DFT results

ordered Sb₂Se₁.₅S₁.₅ (Pmn2₁, no. 31), sheet, layer count 1; PBE+D3(BJ) (remark: doubtful); ionization energy 5.30 eV
ordered W₀.₅Mo₀.₅S₁.₂₅Se₀.₇₅ (Cm, no. 8), sheet, 2-layer; optB88-vdW (remark: doubtful); ionization energy 4.75 eV
AsSbCl₃I₃, sheet; r2SCAN meta-GGA (remark: doubtful); ionization energy 7.08 eV
ordered Ga₀.₈Al₀.₂P(1 0 0) surface (Imm2, no. 44), 7.8 Å thin film; DFT (PBE); ionization energy 5.46 eV
SnPtS₂Se₂, sheet; LAK; ionization energy 5.80 eV
ordered Ge₀.₅Si₀.₅O₂(1 1 0) surface (C222₁, no. 20), 10.2 Å thin film; vdW-DF-cx; ionization energy 8.39 eV
ZnSiN₂(11-20) surface (R-3m, no. 166), 8.5 Å thin film; DFT (PBEsol); ionization energy 5.33 eV
BeCd₄Se₂Te₃(0 1 0) surface (Cm, no. 8), 8.7 Å thin film; rSCAN; ionization energy 5.83 eV
Bi₂O₂Se(1 0 1) surface (I4/mmm, no. 139), 7.4 Å thin film; PBE+D3(BJ); ionization energy 4.66 eV; vs expt.: Bi2O2Se (I4/mmm): ionisation energy 5.1 eV (n-type, valence band level)
InSbSeTe₂ (R3m, no. 160), sheet, layer count 1; DFT-LDA (remark: doubtful); ionization energy 5.13 eV
w-BN (P63mc), (10-10) surface, 13.3 Å film; RPBE; ionization energy 6.37 eV
alpha-SnS(0 1 0) surface, 6.0 Å thin film; HSE06@PBE; ionization energy 5.52 eV; vs expt.: SnS (Pnma): ionisation energy 4.71 eV (single crystal, 300 K, XPS)
Sc6Se3Te4S2, sheet; HSE03 (remark: doubtful); ionization energy 6.04 eV
alpha-MgH2 (P42/mnm), (001) surface, 15.0 Å film; r2SCAN meta-GGA; ionization energy 5.71 eV
ferroelectric orthorhombic HfO₂(1 0 0) surface, 7.8 Å thin film; HSE06@PBE; ionization energy 8.44 eV
MgScGaO4 (R3m), (11-20) surface, 8.2 Å film; DFT (PBEsol); ionization energy 5.70 eV
Sb2Te3 (R-3m), sheet, 1 layer; DFT-LDA; ionization energy 5.17 eV
ordered Hf₀.₅Zr₀.₅O₂(0 1 0) surface (P2₁/m, no. 11), 5.4 Å thin film; DFT-LDA; ionization energy 5.96 eV
Sn2STe (R-3m), (11-20) surface, 8.5 Å film; PW91; ionization energy 4.52 eV
beta-TaNO(0 0 1) surface, 7.7 Å thin film; r2SCAN meta-GGA; ionization energy 7.11 eV
alpha-cristobalite SiO2 (P41212), (100) surface, 5.0 Å film; revTPSS; ionization energy 8.59 eV; vs expt.: SiO2 (amorphous): ionisation energy 9.4 eV
GaBO₂S(0 1 0) surface (Ima2, no. 46), 9.0 Å thin film; HSE06@PBE; ionization energy 7.04 eV
Bi₂Sb₄Se₉, sheet; r2SCAN meta-GGA; ionization energy 5.72 eV
CaCd₂As₂(11-20) surface (P-3m1, no. 164), 4.4 Å thin film; HSE06 hybrid DFT; ionization energy 5.01 eV
α-PtO₂ (P-3m1, no. 164), sheet, 4-layer; DFT-LDA; ionization energy 7.19 eV
B1 MgS(0 0 1) surface, 7.8 Å thin film; r2SCAN meta-GGA; ionization energy 5.84 eV
Ga₂AlP₂Sb, (11-20) film, approximately 8 Å thick, indexed in the unit cell of the ordered structure; DFT (PBEsol); ionization energy 5.04 eV
wurtzite AlP(11-20) surface (P6₃mc, no. 186), 7.7 Å thin film; PBE0@PBE; ionization energy 6.69 eV
Li₂ClF(1 1 0) surface (P4/mmm, no. 123), 11.8 Å thin film; HSE06+D3(BJ); ionization energy 8.53 eV
ordered W₀.₅Mo₀.₅O₃ (Pmc2₁, no. 26), sheet, 2-layer; HSE06@PBE (remark: doubtful); ionization energy 8.76 eV
SnGe (Pmm2), (100) surface, 11.0 Å film, hydrogen-capped; SCAN; ionization energy 4.60 eV
In₄AlGaAs₆(0 1 0) surface (Cm, no. 8), 6.3 Å thin film; DFT (PBEsol); ionization energy 4.89 eV